Calculated properties

interstitial B at the Σ7 (321)[-111] symmetric tilt grain boundary in bcc W (one B atom per 0.38 nm² of boundary, pulled along its normal at 0 K with the lateral lattice held, 60-site bicrystal 5.5 Å across at its narrowest with boundaries 13 Å apart, strain counted from the clean bicrystal's length) was studied in r2SCAN, where its distance between the B-W neighbours that the load stretches most (at 0% strain) equals 2.58 Å and its radius of the largest void, to the nearest nucleus (at 0% strain) equals 2.2 Å.